KNaSe (F-43m, #216) / PBE+D3(BJ)+SOC / ΔE_f -1.14 eV per atom
HfWTi3C5 (R3m, #160) / PET-OMat-S (machine-learned potential) / ΔE_f -0.72 eV per atom
W2S3Te (P3m1, #156) / GGA-PBEsol (remark: doubtful: it includes the strain energy of another functional's geometry) / ΔE_f -0.67 eV per atom
MgGeSi2O6 (R3, #146) / MACE-MPA-0 (machine-learned potential) (remark: doubtful: it relaxed to a cell whose proportions differ from the given one's by over 8%) / ΔE_f -2.44 eV per atom
BaSnHf2O6 (Pmm2, #25) / GGA-PBEsol / ΔE_f -3.06 eV per atom
Pt3Ni2Ge2Si3 (Cmmm, #65) / PET-OMat-S (machine-learned potential) (remark: doubtful: it includes the strain energy of another functional's geometry) / ΔE_f -0.26 eV per atom
Sr2HfSnO6 (P4/mmm, #123), initialized in the P4mm phase / GGA-PBEsol / ΔE_f -2.90 eV per atom
PtTiMo2Te8 (Pmm2, #25) / GGA-PBE (remark: doubtful: it includes the strain energy of another functional's geometry) / ΔE_f -0.21 eV per atom